Simulation summary

With r2SCAN+D3(BJ)-ATM, we obtain for the neutral H_i defect in CaSc2Zr3N6 [P-1, triclinic] (36-atom supercell, referenced to the pure elements) (remark: doubtful: it includes the strain energy of another functional's geometry) a formation energy E_f of 1.0 eV. With PBEsol+DMFT, we obtain for Bi substituting for Mn in Sc2Mn2O7 [Fd-3m] (1 in 8) a largest local d moment surviving at long times in the paramagnet of 2.997 μ_B and a highest instantaneous on-site magnetic moment of the d electrons of 3.187 μ_B. With LDA, we obtain for Sr4SiGe3F4 [Pm, monoclinic] an electron band mass of 0.08 m_e. Calculations on TmPd2Sn [Fm-3m, cubic] with WC yield a magnetization M of 0.4 μB per atom. With BEEF-vdW, we obtain for AuSn4 [I41/a] a DOS within ~0.2 eV of EF of 0.503 states/eV per atom. With r2SCAN+D3(BJ)-ATM, we obtain for the Sn_Sb defect in La2Cd2PSbO2 [P4mm, tetragonal] (substituted fraction x = 1/4) a calculated E_gap (HOMO-LUMO) of 0.000 eV. With PBEsol, we obtain for AgFeRh4Ga2 [P4/mmm] a lattice parameter a of 4.213 angstrom, a lattice parameter c of 6.192 angstrom, a mass density of 10.80 g/cm³, an avg. NN distance rNN of 2.588 angstrom and a mean Ga–neighbor distance (8 nearest neighbors) of 2.615 angstrom. With TASK, we obtain for the (110) surface of HfNbMnCo [F-43m] (6.5 Å film) a magnetization M of 0.7 μB per atom.